Simulation summary

| Crystal | Symmetry | System | Method | Remark | Result |
|---|---|---|---|---|---|
| HfCu$_{2}$ | P6/mmm, no. 191 | - | RPA@r2SCAN | - | energy of formation -0.11 eV per atom |
| AuAgCuZn | F-43m | - | DFT-r2SCAN | - | density of states within about 0.2 eV of the Fermi level 0.267 states/eV per atom; mean Fermi velocity 13.12 10⁵ m/s; Drude plasma energy (mean over directions) 9.109 eV; resistivity times mean free path, ρλ (mean over directions) 7.901 10⁻¹⁶ Ω m² |
| SrCuTeF | P4/nmm, no. 129 | +1.2% uniaxial deformation along [100] | DFT-r2SCAN | without LO-TO splitting | top optical phonon 270 cm⁻¹ |
| NaBaBi | F$\bar{4}$3m, no. 216 | - | vdW-DF-C09 | - | lowest optical phonon at the zone centre (negative if imaginary) 101.7 cm⁻¹ |
| ZrNbP$_{2}$ | R3m, no. 160 | - | DFT-PBEsol | - | density of states within about 0.2 eV of the Fermi level 0.582 states/eV per atom; mean Fermi velocity 4.020 10⁵ m/s; shear modulus (Hill average) 80.59 GPa; Young's modulus (Hill average) 208.2 GPa; elastic constant C11 251.9 GPa; elastic constant C12 89.39 GPa |
| Ca$_{3}$GeO$_{5}$ | P$\bar{4}$3m, no. 215 | - | SevenNet-l3i5 (machine-learned potential) | - | shear modulus (Hill average) 24.71 GPa; Young's modulus (Hill average) 68.02 GPa; elastic constant C11 116.0 GPa; elastic constant C12 79.68 GPa; elastic constant C44 30.36 GPa; Poisson's ratio (Hill average) 0.377 |
| Cd$_{3}$Zn$_{2}$SeS$_{3}$Te | Cm, no. 8 | - | r2SCAN+SOC | doubtful: it includes the strain energy of another functional's geometry | energy of mixing from Cd3Zn2Se4Te and Cd3Zn2S4Te in the Imm2 structure 0.525 meV/atom |
| Ti$_{2}$N (dititanium nitride) | P$\bar{3}$m1, no. 164 | - | HSE12s | doubtful: the cell is unstable against strain in DFT | bulk modulus 210 GPa |
| ordered Cs$_{0.25}$Rb$_{0.75}$Te | Pm, no. 6 | - | DFT-PBEsol | - | volume 39.2 Å³ per atom |
| Ni$_{5}$GaAs | P4/mmm, no. 123 | - | BEEF-vdW | - | density of states within about 0.2 eV of the Fermi level 0.245 states/eV per atom |
| Y2ScInN4 | P4mm | +1% biaxial strain in the (001) plane | DFT-PBEsol | - | energy relative to the unstrained cell 2.440 meV/atom; mean in-plane stress, positive in tension 3.096 GPa |
| LaIr$_{5}$Al$_{2}$ | I4/mmm, no. 139 | - | DFT-HSE06 | - | bulk modulus 212 GPa |